[GGA-PBEsol] BSi₂P [I4̄2d, #122], at 8 GPa (remark: doubtful: the gap is so narrow that the bands may be crossed or inverted): computed E_gap = 0.1 eV
[HSE06] ordered Hf₀.₇₅Ti₀.₂₅Zn [Im3̄m, #229]: computed E_gap = 0.0 eV
[GLLB-SC] ordered Hf₀.₅Ti₁.₅SiC₃ [P3m1, #156], +1.5% biaxial strain in the (0001) plane: computed E_gap = 1.9 eV
[r²SCAN] Hg₂MgS₃ [Cm, #8]: computed E_gap = 0.9 eV
[LDA] AgCaO₂ [P4/mmm, #123]: computed E_gap = 0.0 eV
[HSE06] AgNaF₆ [R3̄m, #166], at 1.5 GPa (remark: doubtful: two programs disagree under PBEsol): computed E_gap = 3.4 eV
[HSE06] SrCsCl₃ [P4/mbm, #127]: computed E_gap = 6.7 eV
[HSE06] CoMnTiGe [F4̄3m, #216]: computed E_gap = 1.2 eV
[HSE06] PbHf₂ [I4/mmm, #139]: computed E_gap = 0.0 eV
[HSE06] ordered SnPtS₁.₅Se₂.₅ [Pm, #6]: computed E_gap = 0.9 eV
[HSE12] Au₅SiP [P4/mmm, #123]: computed E_gap = 0.0 eV
[GGA-PBEsol] ZnCdMg₄O₆ [P3̄m1, #164], -0.8% uniaxial strain along [0001]: computed E_gap = 2.2 eV